Simulation summary

When vacancy-assisted Au migration in vanadium nitride (P6̄m2) (substituting for N, as a complex with a vacant N site) is calculated with r2SCAN, the QTAIM charge of Au in the ground-state configuration is -1.03 e, the magnetic moment of the gold atom in the minimum-energy configuration is 0 μ_B, the relaxation volume in the lowest-energy state is 18.5 Å^3, the shortest Au–V interatomic distance in the most stable configuration is 2.24 Å and the shortest Au–N interatomic distance in the most stable configuration is 2.87 Å.
We ran r2SCAN on vacancy-assisted Au migration in titanium silicon carbide (P6₃/mmc) (substituting for Si, as a complex with a vacant Si site) and found that its net Bader charge of the Au atom in the transition state is -1.38 e, its m_Au at the TS is 0 μ_B, its V_rel (saddle point) is 7.5 Å^3, its d_min(Au-Ti) at the TS is 2.72 Å and its d_min(Au-Si) at the TS is 2.98 Å.
We ran r2SCAN on Au diffusing interstitially in niobium nitride (P6̄m2) and found that its QTAIM charge of Au in the ground-state configuration is -0.82 e, its magnetic moment of the gold atom in the minimum-energy configuration is 0.07 μ_B, its relaxation volume in the lowest-energy state is 28.1 Å^3, its shortest Au–N interatomic distance in the most stable configuration is 2.05 Å and its shortest Au–Nb interatomic distance in the most stable configuration is 2.43 Å.
When Au migration by the vacancy mechanism in MoC (P-6m2) (on C's site, paired with a vacancy of C) is calculated with r2SCAN, the QTAIM charge of Au in the ground-state configuration is -0.64 e, the magnetic moment of the gold atom in the minimum-energy configuration is 0 μ_B, the relaxation volume in the lowest-energy state is 14.3 Å^3, the shortest Au–Mo interatomic distance in the most stable configuration is 2.42 Å and the shortest Au–C interatomic distance in the most stable configuration is 2.43 Å.